Computed values

Task: estimate the r2SCAN result for Sr2Rh in Fm-3m.
Answer: free-carrier plasma energy without interband screening 3.24 eV, energy of the lowest plasmon mode 0.74 eV, threshold photon energy ħω_ib for interband absorption 0.94 eV, spectral width of the transmission window above the plasmon 0.20 eV, plasmonic quality factor −ε_1/ε_2 at 633 nm 0.29 and solar absorptance at zero transmittance 50 %

Task: estimate the r2SCAN result for WFe2Zn in Fm-3m.
Answer: free-carrier plasma energy without interband screening 3.39 eV, energy of the lowest plasmon mode 16.68 eV, solar absorptance at zero transmittance 42 %, visible transmittance T_vis at a film thickness of 10 nm 20 % and average interband contribution to Im(ε) in the 800–2500 nm range 38

Task: estimate the r2SCAN result for CaLaAu2Zn2 in P-3m1.
Answer: free-carrier plasma energy without interband screening 4.71 eV, lowest bare plasma energy over all polarisations 3.77 eV, energy of the lowest plasmon mode 3.90 eV, spectral width of the transmission window above the plasmon 0.00 eV, plasmonic quality factor −ε_1/ε_2 at 633 nm 0.74 and solar absorptance at zero transmittance 33 %

Task: estimate the r²SCAN+rVV10 result for LaPtSb in P3m1.
Answer: free-carrier plasma energy without interband screening 2.66 eV, lowest bare plasma energy over all polarisations 2.35 eV, energy of the lowest plasmon mode 12.74 eV, solar absorptance at zero transmittance 55 %, visible transmittance T_vis at a film thickness of 10 nm 32 % and width of the hyperbolic region 0.00 eV

Q: What does r2SCAN give for ZrInSn2 in P4/mmm?
A: The free-carrier plasma energy without interband screening is 5.08 eV, the lowest bare plasma energy over all polarisations is 4.94 eV, the energy of the lowest plasmon mode is 14.13 eV, the plasmonic quality factor −ε_1/ε_2 at 633 nm is 0.39, the solar absorptance at zero transmittance is 35 % and the visible transmittance T_vis at a film thickness of 10 nm is 17 %.

Task: estimate the r2SCAN result for ZrPd6Cu in P4/mmm.
Answer: free-carrier plasma energy without interband screening 4.33 eV, lowest bare plasma energy over all polarisations 3.92 eV, energy of the lowest plasmon mode 9.27 eV, solar absorptance at zero transmittance 41 %, visible transmittance T_vis at a film thickness of 10 nm 15 % and width of the hyperbolic region 0.00 eV

Q: What does r2SCAN give for ScZr2Ti3N6 in C2/m?
A: The free-carrier plasma energy without interband screening is 6.04 eV, the lowest bare plasma energy over all polarisations is 5.73 eV, the energy of the lowest plasmon mode is 14.96 eV, the plasmonic quality factor −ε_1/ε_2 at 633 nm is 2.9, the solar absorptance at zero transmittance is 27 % and the visible transmittance T_vis at a film thickness of 10 nm is 72 %.

Task: estimate the r2SCAN result for Ca4AgGa in C2/c.
Answer: free-carrier plasma energy without interband screening 2.60 eV, lowest bare plasma energy over all polarisations 2.24 eV, energy of the lowest plasmon mode 10.11 eV, plasmonic quality factor −ε_1/ε_2 at 633 nm 1.0, solar absorptance at zero transmittance 33 % and visible transmittance T_vis at a film thickness of 10 nm 46 %

Q: What does r2SCAN give for SrY4Au5 in P4/mmm?
A: The free-carrier plasma energy without interband screening is 4.52 eV, the lowest bare plasma energy over all polarisations is 3.06 eV, the energy of the lowest plasmon mode is 11.90 eV, the plasmonic quality factor −ε_1/ε_2 at 633 nm is 0.70, the solar absorptance at zero transmittance is 37 % and the visible transmittance T_vis at a film thickness of 10 nm is 55 %.

Q: What does r2SCAN give for Mn2RhN in R-3m?
A: The free-carrier plasma energy without interband screening is 4.04 eV, the energy of the lowest plasmon mode is 10.32 eV, the plasmonic quality factor −ε_1/ε_2 at 633 nm is 0.26, the solar absorptance at zero transmittance is 36 %, the visible transmittance T_vis at a film thickness of 10 nm is 26 % and the average interband contribution to Im(ε) in the 800–2500 nm range is 51.

Q: What does r²SCAN+rVV10 give for Y5AsTe4 in I4/mmm?
A: The free-carrier plasma energy without interband screening is 3.76 eV, the lowest bare plasma energy over all polarisations is 1.58 eV, the energy of the lowest plasmon mode is 16.14 eV, the solar absorptance at zero transmittance is 56 %, the visible transmittance T_vis at a film thickness of 10 nm is 62 % and the width of the hyperbolic region is 0.53 eV.

Q: What does r2SCAN give for ScIr4ZnGa2 in P4/mmm?
A: The free-carrier plasma energy without interband screening is 4.83 eV, the energy of the lowest plasmon mode is 19.59 eV, the solar absorptance at zero transmittance is 49 %, the visible transmittance T_vis at a film thickness of 10 nm is 24 %, the width of the hyperbolic region is 0.00 eV and the average interband contribution to Im(ε) in the 800–2500 nm range is 17.

Q: What does r2SCAN give for BaPd2In2 in C2/m?
A: The free-carrier plasma energy without interband screening is 4.36 eV, the lowest bare plasma energy over all polarisations is 3.29 eV, the energy of the lowest plasmon mode is 9.51 eV, the plasmonic quality factor −ε_1/ε_2 at 633 nm is 0.67, the solar absorptance at zero transmittance is 38 % and the visible transmittance T_vis at a film thickness of 10 nm is 39 %.

Task: estimate the r2SCAN result for YScZr2Sb2 in I4mm.
Answer: free-carrier plasma energy without interband screening 3.29 eV, lowest bare plasma energy over all polarisations 2.54 eV, energy of the lowest plasmon mode 15.86 eV, solar absorptance at zero transmittance 49 %, visible transmittance T_vis at a film thickness of 10 nm 35 % and width of the hyperbolic region 0.00 eV

Q: What does r2SCAN give for YPdAuZn in R3m?
A: The free-carrier plasma energy without interband screening is 5.94 eV, the lowest bare plasma energy over all polarisations is 4.17 eV, the energy of the lowest plasmon mode is 12.12 eV, the plasmonic quality factor −ε_1/ε_2 at 633 nm is 0.76, the solar absorptance at zero transmittance is 32 % and the visible transmittance T_vis at a film thickness of 10 nm is 41 %.

Q: What does r2SCAN give for Ti2Pd5Cu in I4/mmm?
A: The free-carrier plasma energy without interband screening is 2.89 eV, the lowest bare plasma energy over all polarisations is 2.76 eV, the energy of the lowest plasmon mode is 9.63 eV, the solar absorptance at zero transmittance is 39 %, the visible transmittance T_vis at a film thickness of 10 nm is 11 % and the width of the hyperbolic region is 0.00 eV.

Task: estimate the r2SCAN result for Rh5Ga4Sn in P4/mmm.
Answer: free-carrier plasma energy without interband screening 4.16 eV, lowest bare plasma energy over all polarisations 4.10 eV, energy of the lowest plasmon mode 19.30 eV, solar absorptance at zero transmittance 45 %, visible transmittance T_vis at a film thickness of 10 nm 27 % and width of the hyperbolic region 0.00 eV

Task: estimate the r2SCAN result for BaZnGa in P-1.
Answer: free-carrier plasma energy without interband screening 2.21 eV, lowest bare plasma energy over all polarisations 1.86 eV, energy of the lowest plasmon mode 9.83 eV, solar absorptance at zero transmittance 53 %, visible transmittance T_vis at a film thickness of 10 nm 29 % and width of the hyperbolic region 0.00 eV

Q: What does r2SCAN give for Cu4Zn8In in I4/mmm?
A: The free-carrier plasma energy without interband screening is 6.14 eV, the lowest bare plasma energy over all polarisations is 6.06 eV, the energy of the lowest plasmon mode is 12.53 eV, the plasmonic quality factor −ε_1/ε_2 at 633 nm is 1.3, the solar absorptance at zero transmittance is 19 % and the visible transmittance T_vis at a film thickness of 10 nm is 15 %.

Task: estimate the r²SCAN+rVV10 result for SrMgBi2 in I4/mmm.
Answer: free-carrier plasma energy without interband screening 4.08 eV, lowest bare plasma energy over all polarisations 0.32 eV, energy of the lowest plasmon mode 1.71 eV, spectral width of the transmission window above the plasmon 0.00 eV, solar absorptance at zero transmittance 52 % and visible transmittance T_vis at a film thickness of 10 nm 49 %

Q: What does r²SCAN+rVV10 give for B2 PuTe?
A: The free-carrier plasma energy without interband screening is 2.03 eV, the energy of the lowest plasmon mode is 14.98 eV, the solar absorptance at zero transmittance is 65 %, the visible transmittance T_vis at a film thickness of 10 nm is 49 % and the average interband contribution to Im(ε) in the 800–2500 nm range is 13.

Q: What does r2SCAN give for LaPdGa3 in Cmcm?
A: The free-carrier plasma energy without interband screening is 4.43 eV, the lowest bare plasma energy over all polarisations is 3.99 eV, the energy of the lowest plasmon mode is 13.00 eV, the plasmonic quality factor −ε_1/ε_2 at 633 nm is 0.07, the solar absorptance at zero transmittance is 42 % and the visible transmittance T_vis at a film thickness of 10 nm is 27 %.

Q: What does r2SCAN give for Ca2In3Si2 in C2/m?
A: The free-carrier plasma energy without interband screening is 4.80 eV, the lowest bare plasma energy over all polarisations is 4.04 eV, the energy of the lowest plasmon mode is 12.67 eV, the plasmonic quality factor −ε_1/ε_2 at 633 nm is 0.27, the solar absorptance at zero transmittance is 35 % and the visible transmittance T_vis at a film thickness of 10 nm is 20 %.

Q: What does r2SCAN give for LaSc2MgPd4 in R-3m?
A: The free-carrier plasma energy without interband screening is 3.35 eV, the lowest bare plasma energy over all polarisations is 2.74 eV, the energy of the lowest plasmon mode is 10.42 eV, the plasmonic quality factor −ε_1/ε_2 at 633 nm is 0.95, the solar absorptance at zero transmittance is 36 % and the visible transmittance T_vis at a film thickness of 10 nm is 43 %.